Calculated properties

Q: What does r2SCAN give for Cu6Si (space group R-3m)?
A: The DOS within ~0.2 eV of EF is 0.273 states/eV per atom.

Task: estimate the MACE-MPA-0 (machine-learned potential) result for Co₃RuNi₄Si₄ (space group P1̄) (-2% (100) biaxial strain).
Answer: volume 11.0 Å^3/atom

Q: What does PBEsol+DMFT give for MgLaNi₂Bi₂ (space group P3̄m1)?
A: The largest local d moment surviving at long times in the paramagnet is 0.065 μ_B, the largest instantaneous d-electron local moment is 0.898 μ_B and the mass enhancement factor is 1.224.

Task: estimate the B1WC result for Ba₃ZnP₂O (space group P4/mmm).
Answer: calculated minimum vertical band gap 1.328 eV